Mn substituting for W at the coincidence interface of tetragonal WSi2(110) with Ti-terminated TiN(111) (one solute atom per 0.71 nm², matched at 4:9 surface cells, rotated by 0.2°, TiN strained by 1.2% and 0.4%) was studied in RPBE (remark: the same calculation in r2SCAN missed its lab check; an idealized interface, with no sites tried inside the TiN; the conductor would break within itself first), where its Rice-Wang change in cleavage work per impurity atom (negative when embrittling), impurity left on the WSi2 side of the cleaved interface equals -0.42 eV.
the neutral complex [Zr(C3H2O4)(OH)2(H2O)3] in water (distorted pentagonal bipyramidal, singlet, ligand bound by 2 carboxyl O; ligand, in any protonation state: malonate) was studied in ωB97M-V/SMD//B3LYP-D4 with no outer waters, where its IAO charge on Zr equals 1.74 e, its intrinsic atomic orbital charge on the malonate ligand equals -1.33 e, its average intrinsic atomic orbital (IAO) charge per coordinated water molecule equals 0.17 e, its average IAO charge per hydroxide ligand equals -0.47 e and its maximum hydrogen IAO charge equals 0.441 e.
Within binary-encounter-Bethe (BEB) theory on Hartree-Fock orbitals with an ωB97M-V threshold, gaseous Si(CH2SiMe3)Cl3 (name: trichloro(trimethylsilylmethyl)silane) (remark: not checked against measurements) is found to have a σ_ion (total, electron impact, 100 eV) of 24.5 Å², a σ_ion (total, electron impact, 200 eV) of 19.0 Å², a σ_ion (total, electron impact, 500 eV) of 11.0 Å² and a σ_ion (total, electron impact, 1000 eV) of 6.58 Å².
Within r2SCAN, a Ga atom (bonded to 5 O; 2.66 Å from the defect) at interstitial H (charge +1; as a hydroxyl; nearest metals Ga at 2.3 Å, Ga at 2.7 Å, In at 2.8 Å, Zn at 2.9 Å and In at 3.0 Å) in a-InGaZnO4 (cooling rate 3 K/ps) (remark: not checked against measurements; a learned potential made the glass; includes a lasting rearrangement of the glass; without the cell's charged background, about 0.2 eV higher per unit of positive charge; with the core hole its sign may differ) is found to have an initial-state ΔBE(Ga 1s) vs. the Ga mean in the defect-free film of -0.47 eV and a ΔE_B(Ga 1s, initial state) with respect to the same site in the defect-free cell of -0.35 eV.
a coherent periodic TiO2/SiO2 multilayer in the anatase structure with (001)-oriented layers (1 and 1 cation planes in turn, stress-free, space group I-4m2, the ideal anatase cell's axes a ≤ b, single domain at 0 K and fixed strain) was studied in LDA (remark: the same calculation in r2SCAN+rVV10 missed its lab check), where its average total (electronic + ionic) dielectric constant equals 13.9, its static dielectric constant perpendicular to the layers equals 11.7, its ε_s along a equals 14.9, its static relative permittivity along the b axis equals 14.9 and its static dielectric constant along c equals 11.7.
Within DD-PBE0 on HSE06 geometries, a vacancy of Ga next to a vacancy of P in zinc-blende GaP [F-43m] (charge +1, spin 1/2, about Cs symmetry) is found to have a spin population summed over all Ga atoms of 0.10 electrons and a spin population summed over all P atoms of 0.91 electrons.
Within r2SCAN+rVV10, the reaction [Cl]* + Ru(EtCp)2 → EtCp* + [Cl]Ru(EtCp) (Ru(EtCp)2 = bis(ethylcyclopentadienyl)ruthenium) at a full inhibitor layer of trichloro(propyl)silane (bound by Si(nPr)Cl3 → SiC3H7Cl2* + Cl*; 2.0 per nm²), less one molecule per cell, on clean Cu(111) (1.48 nm² supercell) (remark: not checked against measurements) is found to have a ΔE, separated reactants → separated products of 1.82 eV.
Tetrakis(dimethylamido)hafnium adsorbed on a full inhibitor layer of (dimethylamino)trimethylsilane (bound by SiMe3(NMe2) + H* → SiC3H9* + C2H7N; 2.0 per nm²) on (0001) surface of β-Si3N4 with 6.0 OH and 6.0 NH groups per square nanometre (1.50 nm² supercell) was studied in HSE06-D3(BJ)//r2SCAN+rVV10 (remark: not checked against measurements; the slab has a lower form), where its E_ads of the molecule (negative = bound) equals -0.59 eV.